Si-O bond breaking by F⁻(aq) in SiO2 modeled as a Si(OSiH3)(OH)2-OSiH3 cluster, associative pathway, 2 additional explicit waters, etchant concentration 1 mol/L by LC-ωPBE-D3(BJ)/SMD//B3LYP-D4 (remark: this method missed its lab check) → ΔG of the reactant complex vs. separated reactants (25 °C) 9.7 kJ/mol, G(TS1) − G(separated reactants) for Si–F formation at 25 °C 27.0 kJ/mol, Gibbs free energy change for forming the intermediate adduct from the separated reactants at 25 °C 19.7 kJ/mol, ΔG_TS2 relative to the free reactants (Si-O breaking, T = 25 °C) 61.5 kJ/mol, Gibbs free energy of the product complex relative to the separated reactants at 25 °C 28.6 kJ/mol
the aqueous cleavage of the Si-H bond of SiH(SiH3)(OH)-H (a cluster model of silicon) by F⁻, 3 further explicit waters, etchant at 1 mol/L, associative path by LC-ωPBE-D3(BJ)/SMD//B3LYP-D4 (remark: this method missed its lab check) → ΔG of the reactant complex vs. separated reactants (25 °C) 24.0 kJ/mol, Gibbs free energy change for forming the intermediate adduct from the separated reactants at 25 °C 37.8 kJ/mol, relative Gibbs free energy of transition state 2 at 25 °C (Si–H bond cleavage plus 2 H transfers, separated reactants = 0) 92.0 kJ/mol, Gibbs free energy of the product complex relative to the separated reactants at 25 °C -33.3 kJ/mol
the aqueous cleavage of the Sn-O bond of Sn(OH)3-OIn(OH)2(H2O) (a cluster model of an oxide of In, Ga, Zn or Sn, such as IGZO or ITO) by acid hydrolysis with H3O⁺, 3 further explicit waters, etchant at 1 mol/L, hydrolysis by PBE0-D3(BJ)/SMD//B3LYP-D4 (remark: this method missed its lab check; includes the metal's uptake of water; the metal may hold too few waters; forms with a further bridge, which can be much lower, were left out) → ΔG of the reactant complex vs. separated reactants (25 °C) -104.2 kJ/mol, TS ΔG relative to infinitely separated reactants, Sn-O cleavage and H transfer, 25 °C -56.1 kJ/mol, Gibbs free energy of the product complex relative to the separated reactants at 25 °C -80.8 kJ/mol
Zr(OH)3-NHZr(OH)3 + HF2⁻ reaction in water (Zr–N cleavage, cluster model of an oxidized Zr nitride surface), 3 additional explicit water molecules, 1 M etchant, pathway in which the metal first binds the incoming group by ωB97M-V/C-PCM//B3LYP-D4 (remark: this method missed its lab check; includes the metal's uptake of water; the metal may hold too few waters; forms with a further bridge, which can be much lower, were left out) → ΔG of the reactant complex vs. separated reactants (25 °C) -178.8 kJ/mol, G(TS1) − G(separated reactants) for Zr–F formation at 25 °C -162.0 kJ/mol, Gibbs free energy of the first intermediate (bond intact, new non-water ligand on the metal) relative to the separated reactants at 25 °C -238.1 kJ/mol, Gibbs free energy of TS2 (Zr–F bond formation) relative to the separated reactants at 25 °C -212.1 kJ/mol, relative Gibbs energy ΔG of INT2 (bond uncleaved, incoming non-water group bound to the metal, 25 °C, separated reactants as zero) -289.1 kJ/mol, G_rel of the 3rd TS (Zr-N bond-breaking step, T = 25 °C, zero at isolated reactants) -212.9 kJ/mol
the aqueous cleavage of the Ge-O bond of GeF3-OSi(OH)3 (a cluster model of a silicate of Ge) by acid hydrolysis with H3O⁺, 3 further explicit waters, etchant at 1 mol/L, associative path by r²SCAN-D4/SMD//B3LYP-D4 (remark: this method missed its lab check) → ΔG of the reactant complex vs. separated reactants (25 °C) 28.0 kJ/mol, G_rel of the Ge–O bond-forming, H-transfer transition state TS1 (25 °C, zero at separated reactants) 25.0 kJ/mol, relative free energy ΔG of the adduct IM1 at 25 °C (separated reactants taken as zero) 0.2 kJ/mol, Gibbs free energy of TS2 (Ge–O bond formation) relative to the separated reactants at 25 °C 12.6 kJ/mol, G(INT2, adduct) − G(separated reactants) at 25 °C -15.0 kJ/mol, Gibbs free energy of the third intermediate (adduct) relative to the separated reactants at 25 °C -17.1 kJ/mol
aqueous-phase scission of the indium–oxygen bond in InF2(H2O)-OIn(OH)2(H2O) (a molecular model for In2O3) by H3PO4, 3 additional explicit water molecules, 1 M etchant, pathway in which the metal first binds the incoming group by LC-ωPBE-D3(BJ)/SMD//B3LYP-D4 (remark: this method missed its lab check; includes the metal's uptake of water; the metal may hold too few waters; forms with a further bridge, which can be much lower, were left out) → ΔG of the reactant complex vs. separated reactants (25 °C) -99.3 kJ/mol, G(TS1) − G(separated reactants) for In–O formation at 25 °C -83.7 kJ/mol, Gibbs free energy change from the separated reactants to the bond-intact intermediate bearing a new non-water ligand on the metal center at 25 °C -116.4 kJ/mol, G_rel of transition state 2 (H transfer and In–O bond rupture, 25 °C, zero at the isolated reactants) -84.1 kJ/mol, Gibbs free energy of the product complex relative to the separated reactants at 25 °C -92.5 kJ/mol
neutral hydrolysis of the Sn–N bond of Sn(OH)3-NHSn(OH)3 (a model cluster for the oxidized tin nitride surface) in water, pure-water hydrolysis, 3 explicit water molecules added by LC-ωPBE-D3(BJ)/SMD//B3LYP-D4 (remark: this method missed its lab check; includes the metal's uptake of water; the metal may hold too few waters; forms with a further bridge, which can be much lower, were left out) → ΔG of the reactant complex vs. separated reactants (25 °C) -103.6 kJ/mol, Gibbs free energy of the product complex relative to the separated reactants at 25 °C -109.1 kJ/mol
OH⁻ attack on the Ge-Ge bond of Ge(OH)-Ge in water, at a corner site of a ten-atom Ge cluster capped with H that models a Ge(111) surface, 3 additional explicit water molecules, 1 M etchant, direct pathway without adduct formation by PBE0-D3(BJ)/SMD//B3LYP-D4 (remark: this method missed its lab check) → ΔG of the reactant complex vs. separated reactants (25 °C) 8.6 kJ/mol, Gibbs free energy of the intermediate (bond cleaved, new group on the central atom) relative to the separated reactants at 25 °C 61.2 kJ/mol, G_rel of the 2nd TS (H transfer, 25 °C, reference: reactants at infinite separation) 92.5 kJ/mol, Gibbs free energy of the product complex relative to the separated reactants at 25 °C 42.1 kJ/mol
the aqueous cleavage of the Ti-N bond of Ti(OOH)(OH)2-NHTi(OH)3 (a cluster model of titanium nitride in peroxide) by HF, 3 further explicit waters, etchant at 1 mol/L, a path on which the metal first binds the new group by PBE0-D3(BJ)/SMD//B3LYP-D4 (remark: this method missed its lab check; includes the metal's uptake of water; the metal may hold too few waters; forms with a further bridge, which can be much lower, were left out) → ΔG of the reactant complex vs. separated reactants (25 °C) -9.5 kJ/mol, G(TS1) − G(separated reactants) for Ti–F formation at 25 °C 12.7 kJ/mol, Gibbs free energy change from the separated reactants to the bond-intact intermediate bearing a new non-water ligand on the metal center at 25 °C -18.4 kJ/mol, ΔG_TS2 relative to the free reactants (Ti-N breaking, T = 25 °C) -11.1 kJ/mol, Gibbs free energy of the product complex relative to the separated reactants at 25 °C -109.8 kJ/mol
the aqueous cleavage of the Si-N bond of Si(OH)3-NHSi(OH)3 (a cluster model of silicon nitride) by HF2⁻ with NH4⁺, 3 further explicit waters, etchant at 1 mol/L, its parts already together, associative path by r²SCAN-D4/SMD//B3LYP-D4 (remark: this method missed its lab check) → ΔG of the reactant complex vs. separated reactants (25 °C) -2.7 kJ/mol, G(TS1) − G(separated reactants) for Si–F formation at 25 °C 38.5 kJ/mol, relative free energy ΔG of the adduct IM1 at 25 °C (separated reactants taken as zero) 16.8 kJ/mol, G_rel of the 2nd TS (H transfer, 25 °C, reference: reactants at infinite separation) 22.0 kJ/mol, G(INT2, adduct) − G(separated reactants) at 25 °C -18.1 kJ/mol, G_rel of the 3rd TS (Si-N bond-breaking step, T = 25 °C, zero at isolated reactants) -13.4 kJ/mol
oxidation of the Si–Ge bond in SiGe (modeled as a SiH(OH)2-GeH3 cluster) by H2O2 together with F⁻ in aqueous solution, 1 mol dm⁻³ preassociated etchant, 3 further water molecules treated explicitly, oxidation in more than one elementary step by r²SCAN-D4/SMD//B3LYP-D4 (remark: this method missed its lab check) → ΔG of the reactant complex vs. separated reactants (25 °C) 0.0 kJ/mol, G(TS1) − G(separated reactants) for Si–F formation at 25 °C 32.3 kJ/mol, relative free energy ΔG of the adduct IM1 at 25 °C (separated reactants taken as zero) 21.7 kJ/mol, Gibbs free energy of the second intermediate (bond cleaved, new group on the central atom) relative to the separated reactants at 25 °C -12.2 kJ/mol, Gibbs energy of the third transition state relative to the separated reactants (Ge-O forms, O-O breaks and 2 H transfers, 25 °C) 9.5 kJ/mol, Gibbs free energy of the product complex relative to the separated reactants at 25 °C -463.4 kJ/mol
the aqueous cleavage of the Si-O bond of Si(CH3)(OH)2-OSiH3 (a cluster model of a low-k organosilicate) by OH⁻, no further explicit waters, etchant at 1 mol/L, associative path by PBE0-D3(BJ)/SMD//B3LYP-D4 (remark: this method missed its lab check; with so few waters the separated reactants lie too high, so the etchant seems too reactive) → ΔG of the reactant complex vs. separated reactants (25 °C) -50.6 kJ/mol, G(TS1) − G(separated reactants) for Si–O formation at 25 °C 11.7 kJ/mol, Gibbs free energy change for forming the intermediate adduct from the separated reactants at 25 °C -16.6 kJ/mol, ΔG_TS2 relative to the free reactants (Si-O breaking, T = 25 °C) -8.7 kJ/mol, Gibbs free energy of the product complex relative to the separated reactants at 25 °C -51.1 kJ/mol
Ti silicate Ti-O scission by H2O2(aq) (cluster model Ti(OH)3-OSi(OH)3, no O-O scission), 3 additional explicit water molecules, 1 M etchant, pathway in which the metal first binds the incoming group by PBE0-D3(BJ)/SMD//B3LYP-D4 (remark: this method missed its lab check; includes the metal's uptake of water; the metal may hold too few waters; forms with a further bridge, which can be much lower, were left out) → ΔG of the reactant complex vs. separated reactants (25 °C) 0.4 kJ/mol, G(TS1) − G(separated reactants) for Ti–O formation at 25 °C 9.0 kJ/mol, Gibbs free energy of the first intermediate (bond intact, new non-water ligand on the metal) relative to the separated reactants at 25 °C 3.1 kJ/mol, G_rel of the 2nd TS (H transfer, 25 °C, reference: reactants at infinite separation) 21.1 kJ/mol, relative Gibbs energy ΔG of INT2 (bond uncleaved, incoming non-water group bound to the metal, 25 °C, separated reactants as zero) -14.0 kJ/mol, Gibbs free energy of TS3 (H transfer) relative to the separated reactants at 25 °C -7.9 kJ/mol
aqueous cleavage of the Si-O bond of Si(OH)F2-OH by HO2⁻ (keeping its O-O bond), associative pathway, 3 additional explicit waters, etchant concentration 1 mol/L by PBE0-D3(BJ)/SMD//B3LYP-D4 (remark: this method missed its lab check) → ΔG of the reactant complex vs. separated reactants (25 °C) -38.5 kJ/mol, G(TS1) − G(separated reactants) for Si–O formation at 25 °C 8.0 kJ/mol, Gibbs free energy change for forming the intermediate adduct from the separated reactants at 25 °C -32.7 kJ/mol, G_rel of transition state 2 (H transfer and Si–O bond rupture, 25 °C, zero at the isolated reactants) 38.0 kJ/mol, Gibbs free energy of the product complex relative to the separated reactants at 25 °C -12.6 kJ/mol
the aqueous cleavage of the Si-Ge bond of SiH2(GeH3)-GeH3 (a cluster model of SiGe) by HF, 1 further explicit water, etchant at 1 mol/L, associative path by PBE0-D3(BJ)/SMD//B3LYP-D4 (remark: this method missed its lab check) → ΔG of the reactant complex vs. separated reactants (25 °C) 25.8 kJ/mol, Gibbs free energy change for forming the intermediate adduct from the separated reactants at 25 °C 132.1 kJ/mol, G_rel of transition state 2 (H transfer and Si–Ge bond rupture, 25 °C, zero at the isolated reactants) 139.1 kJ/mol
the aqueous cleavage of the Si-Ge bond of SiF3-Ge(GeH3)3 (a cluster model of SiGe) by HF2⁻, 3 further explicit waters, etchant at 1 mol/L, associative path by r²SCAN-D4/SMD//B3LYP-D4 (remark: this method missed its lab check) → ΔG of the reactant complex vs. separated reactants (25 °C) 24.0 kJ/mol, relative free energy ΔG of the adduct IM1 at 25 °C (separated reactants taken as zero) -10.1 kJ/mol, G_rel of the second TS (H transfer and Si–F bond formation, 25 °C, zero at the isolated reactants) 1.7 kJ/mol, G(INT2, adduct) − G(separated reactants) at 25 °C -22.9 kJ/mol, ΔG(INT3) vs. separated reactants (bond broken, new group on the center, 25 °C) -25.6 kJ/mol, Gibbs free energy of the product complex relative to the separated reactants at 25 °C -122.2 kJ/mol
breaking of the Si-N bond by F⁻(aq) in silicon nitride modeled as the cluster SiF3-NHSiH3, associative pathway, 2 additional explicit waters, etchant concentration 1 mol/L by ωB97M-V/SMD//B3LYP-D4 (remark: this method missed its lab check) → ΔG of the reactant complex vs. separated reactants (25 °C) 14.6 kJ/mol, G(TS1) − G(separated reactants) for Si–F formation at 25 °C 14.9 kJ/mol, relative free energy ΔG of the adduct IM1 at 25 °C (separated reactants taken as zero) -49.7 kJ/mol, G(INT2, adduct) − G(separated reactants) at 25 °C -12.8 kJ/mol, G_rel of the 3rd TS (2 H transfers, T = 25 °C, separated reactants as reference) 2.2 kJ/mol, Gibbs free energy of the third intermediate (adduct) relative to the separated reactants at 25 °C -68.6 kJ/mol
Ge(GeH3)3-H + H2SO5 reaction (Ge–H oxidation, aqueous, Ge cluster model), one-step oxidation by 1 molar preassociated etchant with 3 added explicit waters by ωB97M-V/C-PCM//B3LYP-D4 (remark: this method missed its lab check) → ΔG of the reactant complex vs. separated reactants (25 °C) 38.7 kJ/mol, Gibbs free energy of the product complex relative to the separated reactants at 25 °C -355.6 kJ/mol
neutral In–As bond hydrolysis in In(OH)2(H2O)–AsH2 (InAs cluster model) in water, pure-water hydrolysis, 3 explicit water molecules added by LC-ωPBE-D3(BJ)/SMD//B3LYP-D4 (remark: this method missed its lab check; includes the metal's uptake of water; the metal may hold too few waters) → ΔG of the reactant complex vs. separated reactants (25 °C) -6.3 kJ/mol, ΔG_TS2 relative to the free reactants (In-As breaking, T = 25 °C) 40.4 kJ/mol, Gibbs free energy of the product complex relative to the separated reactants at 25 °C 32.3 kJ/mol
the aqueous oxidation of the Ge-Ge bond of Ge(GeH3)3-GeH3 (a cluster model of germanium) by H2O2 with NH3, 3 further explicit waters, etchant at 1 mol/L, its parts already together, one-step oxidation by r²SCAN-D4/SMD//B3LYP-D4 (remark: this method missed its lab check) → ΔG of the reactant complex vs. separated reactants (25 °C) 26.4 kJ/mol, ΔG‡ (separated-reactant reference), 2 Ge-O bonds form while Ge-Ge and O-O break and H transfers, 25 °C 91.9 kJ/mol, Gibbs free energy of the product complex relative to the separated reactants at 25 °C -303.2 kJ/mol
Ge-O bond breaking by F⁻(aq) in SiGe modeled as a GeH(SiH3)2-OH cluster, associative pathway, 3 additional explicit waters, etchant concentration 1 mol/L by r²SCAN-D4/SMD//B3LYP-D4 (remark: this method missed its lab check) → ΔG of the reactant complex vs. separated reactants (25 °C) 20.3 kJ/mol, Gibbs free energy change for forming the intermediate adduct from the separated reactants at 25 °C 41.5 kJ/mol, Gibbs free energy of the product complex relative to the separated reactants at 25 °C 82.6 kJ/mol
Ge-Ge bond-breaking attack of HF2⁻(aq) on the Ge(GeH3)(OH)2-GeH3 cluster model of germanium, associative pathway, 6 additional explicit waters, etchant concentration 1 mol/L by LC-ωPBE-D3(BJ)/SMD//B3LYP-D4 (remark: this method missed its lab check) → ΔG of the reactant complex vs. separated reactants (25 °C) 16.7 kJ/mol, ΔG‡(TS1) relative to separated reactants (Ge–F formation + 2 H transfers, 25 °C) 60.3 kJ/mol, relative free energy ΔG of the adduct IM1 at 25 °C (separated reactants taken as zero) 36.3 kJ/mol, ΔG_TS2 (Ge-Ge breaking, T = 25 °C, relative to the free reactants) 137.5 kJ/mol, Gibbs free energy of the second intermediate (bond cleaved, new group on the central atom) relative to the separated reactants at 25 °C 127.5 kJ/mol, Gibbs free energy of the product complex relative to the separated reactants at 25 °C 10.6 kJ/mol
H2O2-mediated oxidation of the Si-Si bond of Si(OH)3-Si(OH)3 (cluster model for Si) in water, with 3 extra water molecules treated explicitly, 1 mol L⁻¹ etchant, oxidation via a multistep mechanism by ωB97M-V/C-PCM//B3LYP-D4 (remark: this method missed its lab check) → ΔG of the reactant complex vs. separated reactants (25 °C) 8.0 kJ/mol, Gibbs free energy change for forming the intermediate adduct from the separated reactants at 25 °C 80.1 kJ/mol, Gibbs free energy of TS2 (Si–O bond formation, Si–Si and O–O bond cleavage, 2 H transfers) relative to the separated reactants at 25 °C 88.3 kJ/mol, Gibbs free energy of the product complex relative to the separated reactants at 25 °C -592.6 kJ/mol
the aqueous cleavage of the Si-C bond of SiF3-C2H5 (a cluster model of a low-k film, as made or after a plasma) by OH⁻, 3 further explicit waters, etchant at 1 mol/L, associative path by LC-ωPBE-D3(BJ)/SMD//B3LYP-D4 (remark: this method missed its lab check) → ΔG of the reactant complex vs. separated reactants (25 °C) 37.6 kJ/mol, G_rel of the Si–O bond-forming, H-transfer transition state TS1 (25 °C, zero at separated reactants) 39.7 kJ/mol, Gibbs free energy change for forming the intermediate adduct from the separated reactants at 25 °C -41.4 kJ/mol, relative free energy of the second TS (reference: separated reactants), Si–O bond forming and Si–C bond breaking with transfer of H, 25 °C 100.0 kJ/mol, Gibbs free energy of the product complex relative to the separated reactants at 25 °C -145.4 kJ/mol